DFT results

Q: What does LAK with a full core hole on r2SCAN geometries give for an O atom (of a hydroxyl; neighbours Ga at 1.85 Å (which has 4 O), Zn at 2.01 Å (5 O); H at 0.966 Å; 0.97 Å from the defect) at interstitial H (charge +1; as a hydroxyl; nearest metals Ga at 2.5 Å, Zn at 2.6 Å, Ga at 2.8 Å, Ga at 3.4 Å and Zn at 3.5 Å) in amorphous Ga-Zn oxide (Ga:Zn = 5:1) (1 eV broadening, energy scale calibrated to ZnO's measured peak) (remark: such values missed their lab check; a learned potential made the glass; includes a lasting rearrangement of the glass)?
A: The onset of the O K-edge absorption (where the cross-section reaches 0.25 Mb) is 533.76 eV, the centroid of the O K-edge absorption (over 528 to 548 eV) is 539.55 eV, the peak energy of the O K-edge absorption (1st of 4 peaks) is 535.3 eV, the peak energy of the O K-edge absorption (2nd of 4 peaks) is 537.1 eV, the peak energy of the O K-edge absorption (3rd of 4 peaks) is 544.2 eV and the peak energy of the O K-edge absorption (4th of 4 peaks) is 547.1 eV.

Q: What does r2SCAN+rVV10 give for antipolar orthorhombic (Pbca) Hf0.5Zr0.5O2 with Ce on 12.5% of the cation sites (clamped to the polar phase's (111) plane at 0% biaxial strain, in its own lowest orientation, one quasi-random Hf14Zr14Ce4O64 cell)?
A: The effective coordination number of Ce is 6.8, the mean bond length of Ce is 2.270 Å, the effective coordination number of Hf is 6.9, the mean bond length of Hf is 2.143 Å, the effective coordination number of Zr is 6.8 and the mean bond length of Zr is 2.155 Å.

Q: What does GGA-PBEsol give for the band of the Si-N stretch of NH bonded to Hf and Si (one mode per cell) at the reacting site after the step N-H* + Hf(NEtMe)4 → N-Hf(NEtMe)3* + HNEtMe on α-cristobalite SiO2(101) at a coverage of 4.9 NH2 nm⁻² (1.6 nm² supercell) (remark: one of several forms of this termination; the product may have lower forms)?
A: The mean length of the stretching bonds is 1.700 Å.

Q: What does HSE give for Au on Si's site in 4H-SiC (P63mc) (4H polytype, charge 0, spin 3/2, on the hexagonal site of Si, about C3v symmetry, nucleus: C with 3 Si at 1.85 Å and 1 Au at 2.13 Å, 2.13 Å from the atom with the most spin)?
A: The principal ¹³C hyperfine value (smallest in size) is 3.88 MHz, the principal ¹³C hyperfine value (middle in size) is 3.88 MHz, the principal ¹³C hyperfine value (largest in size) is 35.8 MHz and the core-polarization part of the isotropic ¹³C hyperfine coupling is -13.8 MHz.

Task: estimate the RPBE ΔSCF on r2SCAN+rVV10 geometries result for a C atom (in CH3O; bonded to 3 H and O) of reacted MeOH (split into CH3O (on Ta) and H (on Ta)) on bare θ-TaN(0001), ending in Ta (surface coverage 1.12 nm⁻²) (remark: its lab check passed, but had no case like this; the surface is metastable, as it has a lower form; other products may be lower).
Answer: core-level C 1s binding energy (from the Fermi level, calibrated to one measured line) 286.42 eV

Q: What does PBEsol ΔSCF on r2SCAN+rVV10 geometries give for a C atom (bonded to H and 2 C; one of 5 alike) of intact adsorbed PhSH on hydroxyl-covered monoclinic HfO2(-111) with OH densities of 2.3 nm⁻² (terminal) and 2.3 nm⁻² (bridging) (surface coverage 0.76 nm⁻²) (remark: not checked against measurements)?
A: The core-level C 1s binding-energy shift (relative to C bonded to H and 2 C in gaseous PhSH, a mean over 5 such atoms) is -0.59 eV.

Task: estimate the rev-vdW-DF2//r2SCAN+rVV10 result for the reaction AlMe2* → AlMe* + Me* (further dissociation; following AlMe3 → AlMe2* + Me*; the grafted Al is bonded to three Pt of the surface) on unpassivated Pt(111) surface (surface cell area 1.07 nm²) (remark: not checked against measurements; a ligand had already left the adsorbed group, unlike in the equation; its electronic state is in doubt; the initial surface has a lower form; the starting fragment isn't quite the equation's; the starting surface has a lower form).
Answer: reaction energy 0.61 eV and reaction energy (to the product, at the best site found) 0.17 eV

Task: estimate the LAK on r2SCAN geometries result for an O atom (bonded to 2 Ga; to 1 In and 2 Ga without the defect; 1.87 Å from the defect) at an O vacancy with one H 4.3 Å away (charge -1; as H on metal; the missing O was bonded to 1 In and 2 Ga; the metals nearest to the vacant site are Ga at 1.6 Å, Ga at 1.7 Å, In at 1.8 Å, Ga at 2.7 Å and Ga at 4.2 Å) in amorphous In-Ga-O with In:Ga = 1:1 (remark: such values missed their lab check; a learned potential made the glass; metals trap two of the electrons, and in HSE06 such forms are almost never as stable as charge +1).
Answer: quadrupole coupling C_Q of ¹⁷O -4.64 MHz